Simulation summary

Task: estimate the DFT-PBE result for CuCo (P4/mmm) (3/3 superlattice).
Answer: net magnetic moment μ 0.8 μ_B/atom

Q: What does hybrid DFT (HSE06) give for VMoSSeTe2 (P3m1) (1 + 1 superlattice)?
A: The net magnetic moment μ is 0.2 μ_B/atom.